DFT results

[PBEsol] MgNi2P in Pnma, uniaxial [001] strain of -0.5%: mean density of states in a window of roughly ±0.4 eV centred on EF = 0.386 states/eV per atom, strain energy per atom = 0.114 meV/atom, longitudinal stress in uniaxial tension (+) or compression (−) = -0.673 GPa